DFT results

| compound | space group | case | theory | largest single-site spin moment (m_max) [μB] |
|---|---|---|---|---|
| Ga2Al2SnO8 | C2/m | P substituting for O (next to 2 Al and 1 Sn), 6.25% P | rSCAN | 0.378 |